Task: estimate the HSE06 ΔSCF on r²SCAN geometries result for the vacancy-H pair (V_N–Hᵢ) in sinoite (Si₂N₂O) (charge -2, atom: N with 3 Si at 1.68 to 1.93 Å, 2.5 Å from the defect) (remark: such values missed their lab check).
Answer: core-level N 1s binding-energy shift (relative to the perfect crystal) -2.49 eV

Q: What does hybrid DFT (HSE06) give for a Zn atom occupying a Ga lattice site (Zn_Ga) in GaN (remark: a further charge may be stable; not checked against measurements)?
A: The highest stable charge is 0.00 e and the lowest stable charge is -1 e.

Q: What does r²SCAN on HSE06 geometries give for a Ti atom occupying a Si lattice site (Ti_Si) in β-Si₃N₄ (P6₃/m) (charge -2, spin 1, about Cs symmetry, nucleus: Si with 4 N at 1.64 to 1.74 Å, 3.17 Å from the atom with the most spin) (remark: the isotropic part lacks core polarization)?
A: The isotropic ²⁹Si hyperfine coupling a is -11.4 MHz and the axial ²⁹Si hyperfine coupling b (A∥ = a + 2b) is -0.71 MHz.

Q: What does r²SCAN+rVV10//rev-vdW-DF2 give for the Ru(0001)-mediated dissociation Si(CH₃)(OC(CF₃)(CHC(CF₃)(O)))_ad → SiOC(CF₃)(CHC(CF₃)(O))_ad + CH₃_ad (remark: the same calculation in rev-vdW-DF2 missed its lab check)?
A: The activation barrier from the adsorbed reactant is 1.10 eV.

Q: What does DFT (r2SCAN) give for an O atom (bonded to 1 In and 3 Zn; 2.75 Å from the defect) at an O vacancy holding one H (charge -1; as H on metal; the missing O was bonded to 1 In and 3 Zn; nearest metals Zn at 1.8 Å, Zn at 2.2 Å, In at 2.3 Å, Zn at 2.5 Å and Zn at 3.1 Å) in amorphous In-Zn oxide (In:Zn = 1:5) (remark: not checked against measurements; a learned potential made the glass; it may ionize in a larger cell; metals trap two of the electrons, and in HSE06 such forms are almost never as stable as charge +1; without the cell's charged background, about 0.2 eV higher per unit of positive charge; with the core hole its sign may differ)?
A: The initial-state O 1s binding-energy shift (relative to its element's mean in the defect-free film) is 0.00 eV and the initial-state O 1s binding-energy shift (relative to the same atom without the defect) is 0.10 eV.

Q: What does rev-vdW-DF2 give for CH₃C(O)₂CHC(CH₃)O(a) → CH₃C(CH)O(a) + CH₃C(O)O(a) on the molybdenum (321) surface?
A: The C-C distance in the transition state (breaking bond) is 2.12 Å, the magnitude of the transition state's imaginary frequency (rigid slab) is 244 cm-1, the net Bader charge on the adsorbate in the transition state is -2.10 e and the zero-point correction to the forward barrier is -0.09 eV.

Q: What does hybrid DFT (HSE06) give for La doping on the Hf site in an amorphous HfO₂ capacitor stack with Ru(0001) electrodes on both sides (2.6 Å from the electrode's outer plane at interface 1, at a site bonded to 5 O + 3 Ru, 10.5×10¹³ per cm²) (remark: one site in one model; run without spin)?
A: The number of Bader electrons that the electrode gains from the defect is -0.37 and the Bader charge of the La atom is 2.06 e.

Q: What does r²SCAN+rVV10 give for the reaction [C2H3O2]* + Ru(tmm)(CO)3 → [C2H3O2]Ru(tmm)(CO)2* + CO (Ru(tmm)(CO)3 = tricarbonyl(trimethylenemethane)ruthenium) at a full inhibitor layer of acetic acid (bound by AcOH → C2H3O2* + H*; 3.2 per nm²) on bare C54-TiSi2(001) (1.57 nm² cell) (remark: not checked against measurements; the slab has a lower form)?
A: The transition-state energy (relative to the separated reactants) is 1.13 eV, the activation barrier (from the adsorbed state) is 1.88 eV, the reaction energy (from the separated reactants to the adsorbed products) is -0.52 eV and the reaction energy (from the separated reactants to the separated products) is 0.61 eV.